Simulation summary

1. RbBrCl₂ (R3̄m): GGA-PBEsol elastic tensor component C13 5.27 GPa, elastic tensor component C33 32.15 GPa, elastic tensor component C44 5.86 GPa, ν (Hill average) 0.301, longitudinal wave velocity of the polycrystalline aggregate 2.519 km/s, polycrystalline transverse sound velocity 1.343 km/s
2. Be₂CuInS₄ (I4̄2m): GGA-PBEsol elastic tensor component C13 70.28 GPa, elastic tensor component C33 129.0 GPa, elastic tensor component C44 55.71 GPa, ν (Hill average) 0.296, longitudinal wave velocity of the polycrystalline aggregate 6.005 km/s, polycrystalline transverse sound velocity 3.231 km/s
3. ZnAt₂ (P4₂/nmc): DFT-LDA elastic tensor component C13 12.12 GPa, elastic tensor component C33 20.50 GPa, elastic tensor component C44 8.71 GPa, ν (Hill average) 0.300
4. MgPbSSe (R3m): r2SCAN meta-GGA elastic tensor component C13 43.15 GPa, elastic tensor component C33 107.3 GPa, elastic tensor component C44 40.19 GPa, ν (Hill average) 0.273, longitudinal wave velocity of the polycrystalline aggregate 4.186 km/s, polycrystalline transverse sound velocity 2.340 km/s